Within r2SCAN+rVV10, cubic barium fluoride (110) grown on tetragonal titanium aluminide (001) (remark: this method missed its lab check) is found to have a film material's bulk k-value (static, out-of-plane) of 7.33 and a bulk high-frequency dielectric constant of the film material along the film normal of 2.30.
Within r2SCAN+rVV10, trigonal germanium dioxide (10-10) grown on cubic iridium(111) (remark: this method missed its lab check) is found to have a film material's bulk k-value (static, out-of-plane) of 6.02 and a bulk high-frequency dielectric constant of the film material along the film normal of 2.99.
Within r2SCAN+rVV10, P41212 SiO2(100) on Fm-3m Al(110) (remark: this method missed its lab check) is found to have a film material's bulk k-value (static, out-of-plane) of 4.10 and a bulk high-frequency dielectric constant of the film material along the film normal of 2.25.
cubic barium fluoride (111) grown on body-centered cubic tantalum(110) was studied in r2SCAN+rVV10 (remark: this method missed its lab check), where its film material's bulk k-value (static, out-of-plane) equals 7.33 and its bulk high-frequency dielectric constant of the film material along the film normal equals 2.30.
tetragonal lanthanum oxyfluoride (001) grown on face-centered cubic palladium(100) was studied in r2SCAN+rVV10 (remark: this method missed its lab check), where its film material's bulk k-value (static, out-of-plane) equals 10.7 and its bulk high-frequency dielectric constant of the film material along the film normal equals 3.15.
orthorhombic ScAlN$_{2}$(010) grown on cubic ruthenium aluminide (110) was studied in r2SCAN+rVV10 (remark: this method missed its lab check), where its film material's bulk k-value (static, out-of-plane) equals 9.84 and its bulk high-frequency dielectric constant of the film material along the film normal equals 5.24.
Within r2SCAN+rVV10, hexagonal boron nitride (0001) grown on tetragonal tungsten disilicide (110) (remark: this method missed its lab check) is found to have a film material's bulk k-value (static, out-of-plane) of 3.34 and a bulk high-frequency dielectric constant of the film material along the film normal of 2.77.
rhombohedral aluminum fluoride (01-12) grown on body-centered cubic tungsten(100) was studied in r2SCAN+rVV10 (remark: this method missed its lab check), where its film material's bulk k-value (static, out-of-plane) equals 4.84 and its bulk high-frequency dielectric constant of the film material along the film normal equals 1.98.
hexagonal aluminum nitride (10-10) grown on rutile-type iridium oxide (110) was studied in r2SCAN+rVV10 (remark: this method missed its lab check), where its film material's bulk k-value (static, out-of-plane) equals 7.74 and its bulk high-frequency dielectric constant of the film material along the film normal equals 4.19.
orthorhombic disilicon dinitride oxide (010) grown on hexagonal titanium(10-10) was studied in r2SCAN+rVV10 (remark: this method missed its lab check), where its film material's bulk k-value (static, out-of-plane) equals 6.12 and its bulk high-frequency dielectric constant of the film material along the film normal equals 3.27.
Pca21 HfO2(110) on Pm-3m FeCo(110) was studied in r2SCAN+rVV10 (remark: this method missed its lab check), where its film material's bulk k-value (static, out-of-plane) equals 20.6 and its bulk high-frequency dielectric constant of the film material along the film normal equals 4.78.
Within r2SCAN+rVV10, trigonal lanthanum oxide (0001) grown on face-centered cubic aluminum(100) (remark: this method missed its lab check) is found to have a film material's bulk k-value (static, out-of-plane) of 24.9 and a bulk high-frequency dielectric constant of the film material along the film normal of 4.42.
polar orthorhombic zirconia(100) grown on fcc copper(100) was studied in r2SCAN+rVV10 (remark: this method missed its lab check), where its film material's bulk k-value (static, out-of-plane) equals 21.5 and its bulk high-frequency dielectric constant of the film material along the film normal equals 4.96.
Within r2SCAN+rVV10, tetragonal magnesium fluoride (101) grown on cubic iridium(111) (remark: this method missed its lab check) is found to have a film material's bulk k-value (static, out-of-plane) of 4.72 and a bulk high-frequency dielectric constant of the film material along the film normal of 1.98.
ferroelectric orthorhombic hafnium oxide (100) grown on orthorhombic nickel monosilicide (001) was studied in r2SCAN+rVV10 (remark: this method missed its lab check), where its film material's bulk k-value (static, out-of-plane) equals 18.5 and its bulk high-frequency dielectric constant of the film material along the film normal equals 4.67.
cubic zirconia(110) (distorted by relaxation) grown on cubic iron(110) was studied in r2SCAN+rVV10 (remark: this method missed its lab check), where its film material's bulk k-value (static, out-of-plane) equals 37.8 and its bulk high-frequency dielectric constant of the film material along the film normal equals 5.33.
orthorhombic Si$_{2}$CN$_{4}$(100) grown on cubic iron(110) was studied in r2SCAN+rVV10 (remark: this method missed its lab check), where its film material's bulk k-value (static, out-of-plane) equals 5.17 and its bulk high-frequency dielectric constant of the film material along the film normal equals 2.85.
Within r2SCAN+rVV10, cubic carbon(111) grown on tetragonal dimolybdenum nitride (100) (remark: this method missed its lab check) is found to have a film material's bulk k-value (static, out-of-plane) of 5.79 and a bulk high-frequency dielectric constant of the film material along the film normal of 5.79.
hexagonal boron nitride (0001) grown on cubic titanium nitride (100) was studied in r2SCAN+rVV10 (remark: this method missed its lab check), where its film material's bulk k-value (static, out-of-plane) equals 3.34 and its bulk high-frequency dielectric constant of the film material along the film normal equals 2.77.
Within r2SCAN+rVV10, tetragonal lanthanum oxybromide (001) grown on hexagonal cobalt(10-10) (remark: this method missed its lab check) is found to have a film material's bulk k-value (static, out-of-plane) of 11.1 and a bulk high-frequency dielectric constant of the film material along the film normal of 4.27.
Fd-3m La2Zr2O7(110) on Im-3m Mo(110) was studied in r2SCAN+rVV10 (remark: this method missed its lab check), where its film material's bulk k-value (static, out-of-plane) equals 28.1 and its bulk high-frequency dielectric constant of the film material along the film normal equals 4.48.
Fm-3m CaF2(110) on Im-3m Mo(110) was studied in r2SCAN+rVV10 (remark: this method missed its lab check), where its film material's bulk k-value (static, out-of-plane) equals 7.05 and its bulk high-frequency dielectric constant of the film material along the film normal equals 2.20.
cubic lanthanum hafnate (110) grown on face-centered cubic palladium(110) was studied in r2SCAN+rVV10 (remark: this method missed its lab check), where its film material's bulk k-value (static, out-of-plane) equals 24.9 and its bulk high-frequency dielectric constant of the film material along the film normal equals 4.33.
Fd-3m MgAl2O4(100) on Fm-3m Rh(100) was studied in r2SCAN+rVV10 (remark: this method missed its lab check), where its film material's bulk k-value (static, out-of-plane) equals 7.88 and its bulk high-frequency dielectric constant of the film material along the film normal equals 2.94.